Computed values

near-interfacial H_i defect in the SiO2-on-4H-SiC(11-20) structure, 0.1 Å deep in the amorphous SiO2 measured from interface #1, number of bonds: 1 to C for charge +1 e, 2 to Si for charge -1 e | r2SCAN meta-GGA (remark: one site in one model; the same calculation in HSE06 missed its lab check) | thermodynamic charge-state transition energy (+1/0) measured from the valence band top of 4H-SiC: 1.46 eV
decomposition of adsorbed BOC(CH3)(CHC(CH3)(O)) to adsorbed acetylacetonate and adsorbed atomic boron on the (111) surface of platinum, acac: acetylacetonate | rev-vdW-DF2 | d(B–O) at the transition state for the bond being cleaved: 2.37 angstrom | imaginary frequency of the transition state (magnitude, rigid slab): 65 cm^-1 | q_Bader(ads) at the TS: 0.59 e | ZPVE correction to the forward barrier height: -0.05 eV
HfO2 (polar orthorhombic, No. 29) doped with La and Ta on 6.25% and 6.25% of the cation sites respectively, film orientation (001), biaxial strain 0%, one Hf28La2Ta2O64 SQS, switching path: uniform, via tetragonal | HSE06 on r²SCAN+rVV10 geometries (remark: not checked against measurements; the tetragonal structure is distorted) | polarization switching barrier: 51.8 meV per formula unit
N on O's site with added H near the interface of amorphous Al2O3 on ZnO(11-20), 2.3 Å into the ZnO from interface 1 | HSE06 hybrid DFT (remark: one site in one model; the passivant doesn't stay bonded at the defect; this method missed its lab check) | Fermi contact coupling of 14N at the atom carrying the most spin, charge state +1: 28.5 MHz
H in place of one Al atom in the top plane of the Al-terminated RuAl(100) surface, H sits at the side of the vacancy, whose formation is included | BEEF-vdW on rescaled rev-vdW-DF2 geometries (remark: the same calculation in rev-vdW-DF2 missed its lab check on pure metals) | E_sub(H_Al), references ½ H2 gas and solid Al: 1.86 eV | segregation energy E_seg with respect to the same type of site at a depth of 5.8 Å (negative if this site is favoured): -2.25 eV
vanadium trialuminide (Al3V) in I4/mmm, tetragonal, antisite mixing between the sublattices, D0₂₂, long-range order parameter S = 0.00 (S = 1 fully ordered, S = 0 random), ferromagnetic starting moments | DFT (PBEsol) (remark: a cell changed shape, which a film might not allow) | density: 3.68 g/cm3 | volume change relative to the perfect crystal with the same number of lattice sites (uncertainty at least 0.5 percentage points): 3.3 %
P42/nmc-phase HfO2 whose cation sites are 3.12% Be and whose O sites are 1.56% vacant, the vacancies compensating the dopant, εxx = εyy = -2% referred to the polar phase's (111) plane, this phase's own lowest-energy orientation, one SQS realization, Hf31BeO63 | r²SCAN+rVV10 (remark: this method missed its lab check; the tetragonal cell is distorted, and is tetragonal only on average) | total energy relative to the ferroelectric orthorhombic (Pca2_1) film: -1.0 meV per formula unit
rhombohedral lanthanum aluminate in R-3c, rhombohedral, Mg_Al-Si_Al complex, ground-state structure at each charge state q | HSEsol (remark: rough, as the host's stress is far from linear; not checked against measurements) | relaxation volume ΔV_rel of the 0 charge state: 1.9 Å3 | formation energy sensitivity to equibiaxial tensile strain in the (001) plane for the defect with charge 0, ∂E_form/∂ε: -43 meV/% | dE_f/dε for uniaxial stress ∥ [100] (ε > 0 in tension, q = 0, min. over orientations): -15 meV/% | dE_f/dε for uniaxial stress ∥ [100] (ε > 0 in tension, q = 0, max. over orientations): 6 meV/%
In-Ga-Zn oxide (amorphous, 1:1:4 metal atomic ratio), H atom (neighbours Zn at 1.57 Å (which has 3 O), In at 2.02 Å (4 O); nearest O at 2.36 and 2.54 Å) at an O vacancy with one H 3.6 Å away (charge -1; as H on metal; the missing O was bonded to 2 In and 2 Zn; the metals nearest to the vacant site are In at 1.8 Å, In at 2.1 Å, Zn at 2.3 Å, Zn at 2.4 Å and In at 3.5 Å) | r2SCAN meta-GGA (remark: such values missed their lab check, which had only other elements; a learned potential made the glass; it may ionize in a larger cell; metals trap two of the electrons, and in HSE06 such forms are almost never as stable as charge +1) | ²H quadrupolar coupling constant (C_Q): 0.078 MHz | ηQ: 0.23
H adsorbed on clean cubic TaN(100), coverage 20.8 nm⁻², reaction 1/2 H2(g) → H(surface), 0.77 nm² surface cell | rev-vdW-DF2//r²SCAN+rVV10 (remark: not checked against measurements; a rebuilt layer, which a real surface needn't reach; r2SCAN+rVV10's magnetism here may be an artefact; the slab may be too thin; the starting surface has a lower form) | cumulative average reaction energy up to this coverage, starting from zero: -0.37 eV | ΔEr averaged over the coverage interval starting at 15.6 nm⁻² and ending at this coverage: -0.52 eV
aqueous [CeBr(H2O)8]³⁺, tricapped trigonal prismatic, singlet | B3LYP-D4/C-PCM with no outer waters | O–H distance for the bond involving the most positive hydrogen atom: 0.972 angstrom | zero point energy EZP: 511.7 kJ/mol | number of atoms directly bonded to the cerium atom: 9
bare (0001)-oriented slab of hexagonal La2O3, C atom (bonded to N and 2 C, and to La of the surface) of intact adsorbed aniline, at a coverage of 0.83/nm² | PBEsol ΔSCF on r²SCAN+rVV10 geometries (remark: not checked against measurements; a little less sure, as it converged slowly) | ΔBE(C 1s) vs. C bonded to N and 2 C in C6H5NH2(g): -0.46 eV
F⁻ attack on a Ge(OH)3-OGe(OH)3 cluster representing GeO2 with Ge–O bond rupture in aqueous medium, no added explicit water, 1 mol L⁻¹ etchant, associative reaction path | ωB97M-V/SMD//B3LYP-D4 (remark: this method missed its lab check; the vibrations don't confirm a saddle; with so few waters the separated reactants lie too high, so the etchant seems too reactive) | Gibbs free energy of TS2 (Ge–O bond cleavage) relative to the separated reactants at 25 °C: -17.2 kJ/mol
Co adatom at a close-packed Mo(110) step | transition-state theory on r²SCAN+rVV10 (remark: this method missed its lab check on barriers; the search for paths was incomplete; a saddle lies slightly off the traced path; functionals disagree on its spin; the slab's magnetism may be an artefact) | adatom jump rate per path on the terrace at 25 °C: 320000 s⁻¹ | adatom jump rate per path on the terrace at 100 °C: 7.8e+06 s⁻¹ | adatom jump rate per path on the terrace at 250 °C: 3e+08 s⁻¹ | adatom jump rate per path on the terrace at 400 °C: 2.2e+09 s⁻¹
4H-silicon carbide, point defect Ag_Si, 4H polytype, charge -1, spin 1, on the hexagonal site of Si, about C3v symmetry, nucleus: C with 3 Si at 1.80 to 1.81 Å and 1 Ag at 2.13 Å, 3.53 Å from the atom with the most spin | DD-PBE0 on HSE06 geometries | A_iso(¹³C): -3.32 MHz | b(¹³C) (where A∥ = a + 2b): -0.72 MHz | integrated spin magnetization in the atom's Voronoi volume: 0.023 electrons
an intermediate of the gas-phase silylation Ir(Me-amd)(CO)2 + Si2H6 → Ir(SiH3)(CO)2 + SiH3N(C(CH3)(NCH3))(CH3), singlet, whose only reacting bonds are the old Ir-N and the new Ir-Si; Me-amd: N,N'-dimethylacetamidinate | ωB97X-D3(BJ) | iridium–nitrogen distance for the bond that the reaction cleaves: 2.10 angstrom | Mayer bond index of the Ir-N bond that the reaction cleaves: 0.84 | Si···Si separation for the bond broken by the reaction: 3.15 angstrom | Mayer bond index of the scissile Si–Si bond: 0.13 | iridium–silicon distance for the bond that the reaction forms: 2.37 angstrom | MBO of the Ir–Si bond that forms in the reaction: 0.87